crystal; symmetry; system; theory; remark; result
amorphous SiO₂ surface with F at an areal density of 4.1 atoms/nm²; -; N atom (bonded to 2 C, and to Si of the surface) of intact adsorbed 1,2,4-triazole, surface coverage 0.69 nm⁻²; r2SCAN ΔSCF on r2SCAN+rVV10 geometries; "not checked against measurements; one small patch, and a learned potential made the glass; the surface is metastable, as it has a lower form"; "core-level N 1s binding-energy shift (relative to N bonded to 2 C in gaseous triazole) 1.47 eV; initial-state part of the N 1s shift (relative to N bonded to 2 C in gaseous triazole) 2.46 eV; final-state (screening) part of the N 1s shift (relative to N bonded to 2 C in gaseous triazole) -0.99 eV"
rhombohedral LaAlO₃; -; N–N defect pair (N_O–N_O), charge 0, atom: N with 1 N at 1.67 Å, 2 Al at 1.89 to 2.10 Å and 4 La at 2.50 to 2.99 Å, part of the defect; HSE06 ΔSCF on r2SCAN geometries; such values missed their lab check; ΔE_B(N 1s) relative to N_O (q = -1) 2.23 eV
GaN capped with Si₃N₄ on its polar surfaces; -; "N atom (bonded to 4 Ga at 1.92 to 1.97 Å; 3.2 Å from the defect's centre; 6.0 Å into the GaN from the interface at the N face (000-1) of GaN) at an N vacancy (charge +1; 6.0 Å into the GaN from the interface at the N face (000-1) of GaN) in a stack"; PBEsol ΔSCF on HSE06 geometries; "atoms' shifts narrowly missed their lab check; one small model of the interface"; "N 1s BE shift vs. the same atom without the defect 0.38 eV; initial-state contribution to the N 1s core-level shift relative to the same atom without the defect 0.48 eV; final-state contribution to the N 1s core-level shift relative to the same atom without the defect -0.10 eV"
β-Si₃N₄; -; substitutional Pt on the Si site (Pt_Si), charge -2, atom: N with 2 Si at 1.67 to 1.69 Å and 1 Pt at 2.01 Å, 2.0 Å from the defect; HSE06 ΔSCF on r2SCAN geometries; "such values missed their lab check; the ground state's spin is unsure"; "N 1s XPS chemical shift vs. the equivalent site in the defect-free crystal -1.74 eV; N 1s binding energy minus its site-averaged value in the defect-free lattice -2.04 eV"
hydroxylated monoclinic HfO₂(1̄11) surface (2.3 terminal OH/nm², 2.3 bridging OH/nm²); -; "N atom (in C4H13N2OSn; bonded to 2 C and Sn) of the adsorbed product of the step O-Sn(NMe2)3* + H2O → O-Sn(NMe2)2(OH)* + HNMe2 (earlier: Sn(NMe2)4 binds at O-H and loses NMe2 as HNMe2), surface coverage 0.76 nm⁻²"; HSE06 ΔSCF on r2SCAN+rVV10 geometries; "not checked against measurements; the product may have lower forms"; XPS chemical shift of N 1s relative to nitrogen bonded to 2 C and Sn in gaseous tetrakis(dimethylamino)tin -0.11 eV
Al₀.₂₅Ga₀.₇₅N capped with SiO₂ on its polar surfaces; -; "N atom (bonded to 1 Al at 1.90 Å and 3 Ga at 1.95 to 1.97 Å; 3.9 Å from the defect's centre; 5.9 Å into the Al0.25Ga0.75N from the interface at the N face (000-1) of Al0.25Ga0.75N) at interstitial H (charge -1; 4.5 Å into the Al0.25Ga0.75N from the interface at the N face (000-1) of Al0.25Ga0.75N) in a stack"; r2SCAN ΔSCF on HSE06 geometries; "atoms' shifts narrowly missed their lab check; one small model of the interface"; shift in the nitrogen 1s core-electron binding energy from its mean inside the pristine Al₀.₂₅Ga₀.₇₅N -0.29 eV
bare (100)-oriented silicon surface with asymmetric dimers in a primitive (2×2) pattern; -; "N atom (bonded to 2 C and Zr; one of 2 alike) of intact adsorbed Zr(NEtMe)4, surface coverage 0.42 nm⁻²"; PBEsol ΔSCF on r2SCAN+rVV10 geometries; "not checked against measurements; partly dissociated, with a bond stretched by over 18%"; N 1s BE shift (ref. N bonded to 2 C and Zr in TEMAZ gas) 0.19 eV
hydroxyl-terminated alpha-Al₂O₃(0001) with 5.1 terminal and 5.1 bridging OH groups per square nanometer; -; "N atom (in C4H13N2Si; bonded to 2 C and Si; accepting an H bond from O) of the adsorbed product of the step O-H* + SiH(NMe2)3 → O-SiH(NMe2)2* + HNMe2, surface coverage 0.73 nm⁻²"; HSE06 ΔSCF on r2SCAN+rVV10 geometries; "not checked against measurements; the product may have lower forms"; N 1s core-level shift relative to N bonded to 2 C and Si in gas-phase SiH(NMe2)3 0.23 eV
bare NiSi(010), in the setting Pnma, whose b is the shortest axis; -; N atom (bonded to C and W, and to Si of the surface) of intact adsorbed W(NtBu)2(NMe2)2, coverage 0.44 per nm²; r2SCAN ΔSCF on r2SCAN+rVV10 geometries; "not checked against measurements; the thin slab distorts; the surface is metastable, as it has a lower form; partly dissociated, with a bond stretched by over 18%"; "core-level N 1s binding-energy shift (relative to N bonded to C and W in gaseous W(NtBu)2(NMe2)2, after adding the adsorbate-free surface's work function) 0.08 eV; initial-state part of the N 1s shift (relative to N bonded to C and W in gaseous W(NtBu)2(NMe2)2, after adding the adsorbate-free surface's work function) 2.22 eV; final-state (screening) part of the N 1s shift (relative to N bonded to C and W in gaseous W(NtBu)2(NMe2)2, after adding the adsorbate-free surface's work function) -2.14 eV"
BN; F-43m; Fe on B's site, charge +1, atom: N with 3 B at 1.56 Å and 1 Fe at 1.74 Å, 1.7 Å from the defect; HSE06 ΔSCF on r2SCAN geometries; such values missed their lab check; change in nitrogen 1s binding energy from its perfect-crystal value 0.73 eV
monoclinic ZrO2; P21/c; N on O's site next to Ta on Zr's site, charge 0, on the O site with 4 Zr at 2.15 to 2.27 Å, atom: N with 1 Ta at 1.98 Å, 3 Zr at 2.18 to 2.29 Å and 1 O at 2.57 Å, part of the defect; HSE06 ΔSCF on r2SCAN geometries; such values missed their lab check; ΔE_B(N 1s) relative to N_O (q = -1) 0.56 eV